1. transition state for the gas-phase protolysis reaction TiClI$_3$ + HCl → TiCl$_2$I$_2$ + HI, on the singlet potential energy surface: ωB97X-D3(BJ) length of the Ti-I bond being cleaved 2.85 angstrom, MBO(Ti–I) for the breaking bond 0.65, length of the H-Cl bond being cleaved 1.59 angstrom, MBO(H–Cl) for the breaking bond 0.39, interatomic distance R(Ti-Cl) of the incipient bond 2.41 angstrom, Mayer bond order of the incipient Ti···Cl bond 0.73